Compound & Space group & Case & Theory & Remark & Result \\
\hline
HfTaTe$_{8}$Zr$_{2}$ & P2/m, monoclinic & - & PBE+D3(BJ) & - & atomic volume 27.5 Å³/atom \\
tin monoxide & - & two-dimensional (2D) nanosheet, -1.6% in-plane biaxial strain & DFT-PBEsol & - & EA 3.09 eV \\
Br$_{6}$FeV & - & two-dimensional (2D) nanosheet & DFT-PBEsol & - & largest local magnetic moment (spin contribution) 3.607 μ_B \\
AlHO$_{2}$ & - & two-dimensional (2D) nanosheet, uniaxial strain of -1.2% in the sheet plane, transverse to the shortest primitive vector & r²SCAN+D4 & doubtful: the differences between the cells may be largely numerical noise or rounding & average electron effective mass 0.68 m_0 \\